DFT results

Compound & Space group & System & experimental value & Functional & Remark & Computed band gap [eV] \\
\hline
KLuHgF6 & P-6 & - & - & hybrid DFT (HSE06) & - & 5.2 \\
PbHgF3 & Cmce & - & - & DD-r2SCANH with spin-orbit coupling & - & 4.0 \\
EuB2OF6 & P1 & - & - & DFT (r2SCAN) & - & 2.6 \\
CrTi3O8 & Cmmm & - & - & DFT (r2SCAN) & - & 0.2 \\
CsTbS2 & R-3m & - & - & hybrid DFT (HSE06) & 4f levels left out & 2.9 \\
BaCa(CO3)2 & R3 & - & - & hybrid DFT (HSE06) & - & 6.6 \\
Cs3Sr2CaBi3 & Pmmn & - & - & hybrid DFT (HSE06) & - & 1.5 \\
MgMnVTe3 & P-6m2 & - & - & r2SCAN+rVV10 & - & 0.9 \\
RaZn2Si2 & I4/mmm & - & - & DFT (r2SCAN) & - & 0.0 \\
Mn2O3 & R-3 & - & Mn2O3 (ζ, perovskite, P-1): band gap 0.45 eV (direct) & r2SCAN+U & - & 1.4 \\
U2In3Sn3 & Pmmm & - & - & DFT (r2SCAN) & - & 0.0 \\
Na2O & P-62m & - & - & hybrid DFT (HSE06) & - & 3.3 \\
KAc5Bi4S2 & P-3m1 & - & - & optB86b-vdW & - & 0.0 \\
HoMg3Cu2Ag2 & Pn-3m & spin-unpolarized & - & DFT (r2SCAN) & 4f levels left out & 0.0 \\
MoO3·H2O & Cm & - & - & r2SCAN+U+rVV10 & - & 2.1 \\
Na3SrTaO5 & P-1 & - & - & hybrid DFT (HSE06) & - & 5.7 \\